Compound; System; Theory; Remark; Result
AlH3(N(CH3)3) adsorbed on Ru(0001) precovered with 1.3 hfac per nm²; 1.59 nm² cell, hfac: hexafluoroacetylacetonate; rev-vdW-DF2; it may split as it lands; "minimum adsorbate–surface Al–Ru distance 2.44 Å; minimum adsorbate–surface H–Ru distance 1.70 Å; intramolecular Al–N bond length of the adsorbed species 1.98 Å; longest C-N bond length in the adsorbate 1.50 Å; longest Al-H bond length in the adsorbate 1.89 Å"
AlH(N(CH3)2)2 surface species on (110)-oriented, Al/Ru-terminated RuAl; -; rev-vdW-DF2; -; "minimum adsorbate–surface Al–Ru distance 2.50 Å; minimum Al(ads)-Al(surf) bond distance 2.66 Å; minimum adsorbate–surface N–Ru distance 2.33 Å; minimum adsorbate–surface H–Ru distance 1.74 Å; longest Al-N bond length in the adsorbate 1.89 Å; longest C-N bond length in the adsorbate 1.47 Å"